DFT results

crystal & symmetry & method & bulk modulus [GPa] \\
\hline
Nb$_3$Mo$_3$AgAl & #146 & DFT (PBEsol) & 205 \\
Mg2Rh3Ge2 & R-3m & DFT (PBEsol) & 127 \\